When charge-compensated Tm-doped tetragonal Hf0.5Zr0.5O2 (P42/nmc) with Tm on 12.5% of cation sites and vacancies on 3.12% of O sites (stress-free, one quasi-random Hf14Zr14Tm4O62 cell) is calculated with r2SCAN+rVV10, the effective coordination number of Tm is 7.7, the mean bond length of Tm is 2.305 Å, the effective coordination number of Hf is 6.9, the mean bond length of Hf is 2.145 Å, the effective coordination number of Zr is 6.8 and the mean bond length of Zr is 2.155 Å.